Crystal, Space group, System, Theory, Remark, "E_seg at the site nearest the fault plane, negative for binding [eV]", "Minimum segregation energy among sites near the fault, negative if attractive [eV]"
SiC, F-43m, "Al on Si's site at the antiphase boundary on (110), after sliding sideways from the ideal structure, charge -1", DFT-r2SCAN, not checked against measurements; the reference site may not be converged, 0.645, -0.045